DFT results

C4F12P2 (space group P-1), under 0.5 GPa pressure | r²SCAN+D3(BJ) | theoretical band gap: 4.2 eV